When unstrained Co2TaAl (L2_1, Fm-3m) is measured, the saturation moment per atom is 0.375 μB. With LDA, we obtain for Co2TaAl (P4/mmm) (on the lattice of Ti2TaAl) a magnetization M of 0.38 Bohr magnetons per atom.

Calculations on AgMn2SbTe4 (I-42m) with r²SCAN (remark: not the ground state) yield a magnetization M of 1.25 Bohr magnetons per atom.

Calculations on Fe5Al3 (Im-3m) with PBEsol+SOC yield a magnetization M of 0.55 Bohr magnetons per atom.

Calculations on Co5Ni (Cmmm) with r²SCAN yield a magnetization M of 1.63 Bohr magnetons per atom.